magnesium germanium phosphide (MgGeP2) (P-4m2, No. 115) (-0.5% uniaxial strain along [100]) was studied in PET-OMat-S (machine-learned potential), where its strain energy equals 0.229 meV atom⁻¹ and its uniaxial normal stress (compression negative) equals -0.580 GPa.
Within r2SCAN meta-GGA, Hg3Mg3S4Se2 (P3m1, No. 156) is found to have a conduction-band effective mass of 0.10 m_e.
Within TM, indium(III) arsenide (InAs) (I4/m, No. 87) is found to have a calculated band-gap energy of 0.00 eV. In the lab, InAs (F-43m) shows a band gap of 0.35 eV (bulk).
Within vdW-DF-cx, niobium tetrafluoride (NbF4) (I4/mmm, No. 139) (-1% uniaxial strain along [100]) is found to have a density of states within about 0.2 eV of the Fermi energy of 0.699 states/eV per atom, a strain energy of 1.251 meV atom⁻¹ and a uniaxial normal stress (compression negative) of -2.955 GPa.
Within HSE06 hybrid DFT, Zr2HfN (C2, No. 5) is found to have a mean atomic volume of 17.9 Å³/atom.
Within r2SCAN meta-GGA, AlPS3Se (P1, No. 1) is found to have a lowest Γ-point phonon frequency excluding acoustic modes (imaginary reported as negative) of 82.84 cm-1, a mean high-frequency relative permittivity of 4.994 and a directionally averaged long-wavelength refractive index of 2.235.
Hg2Li2Fr2Te3Se (C2, No. 5) was studied in HSE06 hybrid DFT (remark: doubtful: it includes the strain energy of another functional's geometry), where its alloy formation enthalpy from the I-4m2 parent compounds FrLiHgSe2 and FrLiHgTe2 equals 5.355 meV atom⁻¹.
Within AM05+U, Cu4CdSrO6 (Pmm2, No. 25) (+3.6% biaxial strain in the (001) plane, other dimensions held) is found to have a calculated band-gap energy of 0.00 eV.
Within DFT (PBEsol), GaBP2 (P-4m2, No. 115) (-1.2% biaxial strain in the (110) plane) is found to have a strain energy of 3.257 meV atom⁻¹ and a half-trace of the in-plane stress tensor (compression negative) of -2.805 GPa.
Within r2SCAN meta-GGA, magnesia (MgO) (P63mc, No. 186) (remark: doubtful: two programs disagree under PBEsol) is found to have a c-axis length of 26.22 Å.
Within optB88-vdW, AlPd8 (I4/mmm, No. 139) (remark: doubtful: it includes the strain energy of another functional's geometry) is found to have an enthalpy of formation of -0.30 eV per atom.
Within BEEF-vdW, PtCa2H4 (I4/mmm, No. 139) is found to have a conduction-band effective mass of 0.20 m_e.
thortveitite-type chromium(II) diphosphate was studied in MACE-MPA-0 (machine-learned potential) (remark: not the ground state; without LO-TO splitting), where its highest optical phonon frequency at Γ equals 1061 cm-1.
Within HSE06 hybrid DFT, Ga3Nb3Ti3ZrHf2 (Cmm2, No. 35) is found to have a density of states within about 0.4 eV of the Fermi energy of 0.815 states/eV per atom and an alloy formation enthalpy from the P4mm parent compounds HfTiNbGa and ZrTiNbGa of 0.339 meV atom⁻¹.
SnAu2Ba2 (Immm, No. 71) (-1.5% biaxial strain in the (100) plane) was studied in r2SCAN meta-GGA, where its a-axis length equals 4.908 Å, its b-axis length equals 6.474 Å, its c-axis length equals 9.457 Å, its crystal density equals 8.702 g/cm3, its ⟨dNN⟩ equals 3.086 Å and its shortest bond length from Ba to its first coordination sphere equals 3.329 Å.
Nb2SeS (Pmm2) was studied in PET-OMAD-S (machine-learned potential), where its mean atomic volume equals 16.2 Å³/atom.
Within GW (G0W0 from r2SCAN), AgCaSrAs (F-43m, No. 216) (on the lattice of SrCaAgSb) is found to have a calculated band-gap energy of 0.23 eV.
GaCdInF6 (P312, No. 149) (+1.2% biaxial strain in the (0001) plane) was studied in PET-MAD-S 1.6 (machine-learned potential), where its mean atomic volume equals 17.2 Å³/atom.
Within r2SCAN+rVV10, ScSbS2F2 (Pmn21) (remark: doubtful) is found to have a hole effective mass (harmonic mean over directions) of 0.993 m_e.
NiPdMg2 (P4/mmm, No. 123) was studied in AM05, where its mean atomic volume equals 14.7 Å³/atom.
Within PET-OMat-S (machine-learned potential), Ni3MoNb2Ti6 (Cmmm, No. 65) is found to have a G_Hill of 23.21 GPa, a Hill-averaged Young's modulus of 66.04 GPa, a highest phonon frequency at q = 0 for the cell used in the calculation of 256.9 cm-1, an alloy formation enthalpy from the P4/mmm parent compounds Ti2NbNi and Ti2MoNi of 10.82 meV atom⁻¹, a Voigt-Reuss-Hill Poisson ratio ν_VRH of 0.423 and a longitudinal acoustic velocity (polycrystalline average) of 5.069 km/s.
Within RS-DDH, TaPb2ScO6 (Amm2, No. 38) is found to have a calculated Eg^dir of 4.201 eV.
Within BEEF-vdW, Ta2Ge (I4/mmm, No. 139) is found to have a basal-plane ρλ of 14.76 10⁻¹⁶ Ω m² and an out-of-plane (c-axis) ρλ product of 11.15 10⁻¹⁶ Ω m².
Pd5YSb (P4/mmm, No. 123) was studied in SevenNet-0 (machine-learned potential), where its lowest Γ-point phonon frequency excluding acoustic modes (imaginary reported as negative) equals 74.49 cm-1.